First-principles data

Compound  Case  Theory  Remark  ¹⁷O quadrupolar coupling constant C_Q [MHz]  Asymmetry parameter of the nuclear quadrupole interaction
amorphous oxide with a metal composition of In:Ga:Zn = 1:1:2  O atom (bonded to 1 In and 3 Zn; 3.17 Å from the defect) at interstitial H (charge -1; as H on metal; nearest metals Zn at 1.7 Å, In at 1.9 Å, Zn at 2.7 Å, Ga at 2.9 Å and Zn at 3.4 Å)  r²SCAN  such values missed their lab check; a learned potential made the glass; usually not the lowest form at this charge; includes a lasting rearrangement of the glass  4.06  0.76